At the HSE06 hybrid DFT level, CoPSe (cobalt phosphoselenide) (space group Pmn21, no. 31) shows a formation energy of -0.48 eV/atom.

According to TM, CsHSe (space group I4mm, no. 107) (remark: doubtful: it includes the strain energy of another functional's geometry) has a formation energy of -0.71 eV/atom. Measurements on CsHSe (Pm-3m) find a formation enthalpy of -36.7 kcal/mol (298 K).

According to DFT (PBEsol), BaAg2Si2 (space group I4/mmm, no. 139) has a formation energy of -0.32 eV/atom.

At the r2SCAN meta-GGA level, Au2Ag3 (space group R-3m, no. 166) shows a formation energy of -0.05 eV/atom.

At the PET-MAD-S 1.6 (machine-learned potential) level, Hf4Ga2CN (space group P-3m1, no. 164) shows a formation energy of -1.04 eV/atom.

At the r²SCAN+SOC level, B5N2As3 (space group R3m) shows a formation energy of 0.12 eV/atom.

According to r2SCAN meta-GGA, Pt2Zn2Ge (space group P-3m1, no. 164) has a formation energy of -0.41 eV/atom.

At the PBEsol+D3(BJ) level, CsMg4Bi3 (space group P4/mmm, no. 123) shows a formation energy of -0.35 eV/atom.

According to HSE06 hybrid DFT, RhAuSn2 (space group P-3m1, no. 164) (remark: doubtful: it includes the strain energy of another functional's geometry) has a formation energy of -0.42 eV/atom.

According to DFT (PBEsol), Fe3PdO (space group Pm-3m, no. 221) has a formation energy of -0.30 eV/atom.

At the r2SCAN meta-GGA level, CsTiO6I (space group P312, no. 149) shows a formation energy of -1.68 eV/atom.

According to SevenNet-l3i5 (machine-learned potential), In3Ga2P2Sb3 (space group R3m, no. 160) has a formation energy of -0.11 eV/atom.

At the PET-OMAD-S (machine-learned potential) level, Y2PtZn (space group Amm2) shows a formation energy of -0.80 eV/atom.

According to HSE06 hybrid DFT, BaCa2MgO (space group P4/mmm) has a formation energy of -1.06 eV/atom.

At the HSE06 hybrid DFT level, TiPdAl (space group P63/mmc, no. 194) shows a formation energy of -0.77 eV/atom.

According to r2SCAN meta-GGA, CuGaTeS (space group Cc, no. 9) has a formation energy of -0.50 eV/atom.